DFT results

* monoclinic ordered Ge0.2Si0.8C (No. 8), +3% [010] uniaxial strain, lateral dimensions fixed: DFT (PBE) theoretical bandgap energy 1.3 eV